DFT results

BeCd3S4 [I-42m], In_{Cd}, 4d site at (0, 0.5, 0.25)
functional: r²SCAN with HSE06 band edges
remark: further charges may be stable
number of unpaired spins in charge state +1: 0.00
number of unpaired spins in charge state 0: 1

Cd5SeS4 [R3m], Cd vacancy, site 3a at 0 0 0
functional: r²SCAN+rVV10 with HSE06 band edges
remark: further charges may be stable
number of unpaired spins in charge state +2: 0.00
number of unpaired spins in charge state -1: 1
number of unpaired spins in charge state -2: 0.00

defect chalcopyrite Al2Te4Zn, Te_{Zn}
functional: r²SCAN+rVV10 with HSE06 band edges
number of unpaired spins in charge state +2: 0.00
number of unpaired spins in charge state +1: 1
number of unpaired spins in charge state 0: 0.00
number of unpaired spins in charge state -1: 1
number of unpaired spins in charge state -2: 0.00

elpasolite Cs2NaScF6 [Fm-3m], interstitial F
functional: r²SCAN with HSE06 band edges
number of unpaired spins in charge state +1: 0.00
number of unpaired spins in charge state 0: 1
number of unpaired spins in charge state -1: 0.00